Simulation summary

When the Cd_Co defect in Ba2CoReO6 in #225 (1 in 4) is calculated with DFT (r2SCAN) (remark: not the ground state), the unit-cell edge length a is 8.147 Å, the mean distance between the dopant and its 6 nearest neighbours is 2.193 Å and the volume change per atom is 2.823 %.
We ran DFT (r2SCAN) on Pd3Au2AgSn6 in C2/m and found that its formation energy from the elements is -0.29 eV atom⁻¹.
We ran PET-OMat-S (machine-learned potential) on the (100) surface of Co3Pt3Ni2 in Immm (5.4 Å film) and found that its γ_surf is 2.25 J/m^2.
When Fe3C in R-3c is calculated with mTASK, the electronic density of states near the Fermi level (within about 0.4 eV) is 0.483 states/eV per atom, the spin polarisation of the electronic states near the Fermi level is -52.22 % and the largest atomic spin magnetic moment is 2.434 μB.
We ran DFT (PBEsol) on YGeBi in Cmcm (remark: without LO-TO splitting) and found that its highest Γ-point phonon frequency is 180 cm⁻¹.
We ran hybrid DFT (HSE06) on the Cs2ScAgF6 (110) surface in #225 (12.6 Å film) and found that its IP is 7.52 eV.
When a thin film exposing the (0001) face of Au3Sb2 (about 8 Å thick, with Ni for the outermost Au) is calculated with HISS, the electronic density of states near the Fermi level (within about 0.2 eV) is 0.567 states/eV per atom.
We ran DFT-LDA on the Cl_S defect in MnS in #119 (1 in 16) (remark: doubtful) and found that its total spin moment per cell is 0.001 μB and its largest atomic spin magnetic moment is 4.290 μB.
When a neutral Ir vacancy (next to 6 Al and 5 Cu) in Ir2Cu3Al3 in P3m1 (32-atom cell) is calculated with DFT (r2SCAN), the electronic density of states near the Fermi level (within about 0.4 eV) is 0.346 states/eV per atom.
When the neutral Sc_Ir defect in Sc5Ir3 in #193 (32-atom cell) is calculated with DFT (r2SCAN), the electronic density of states near the Fermi level (within about 0.4 eV) is 0.839 states/eV per atom.
We ran DFT (PBEsol) on the WIr5Al4 (110) surface in #123 (8.2 Å film) and found that its γ_surf is 2.57 J/m^2.
We ran hybrid DFT (HSE06) on the KCrS2 (10-10) surface in #164 (9.3 Å film) and found that its IP is 4.93 eV.
When a sheet of Zr2TaSe6 in C2/m (2 layers) is calculated with DFT-LDA, the vacuum work function is 5.30 eV.
When the ordered Mg0.5Zn0.5La (110) surface in #225 (5.4 Å film) is calculated with DFT (PBEsol), the calculated energy gap is 0.00 eV.
We ran MACE-MPA-0+D3(BJ) (machine-learned potential) on CaBiO3 in #146 and found that its GH is 42.34 GPa, its VRH Young's modulus is 111.3 GPa, its elastic constant C11 is 180.5 GPa, its elastic constant C12 is 99.14 GPa, its elastic constant C13 is 67.36 GPa and its elastic constant C33 is 113.4 GPa.
We ran SG4 on the (10-10) surface of Y6GaSb2 in P-62m (21.2 Å film) and found that its electronic density of states near the Fermi level (within about 0.2 eV) is 1.395 states/eV per atom.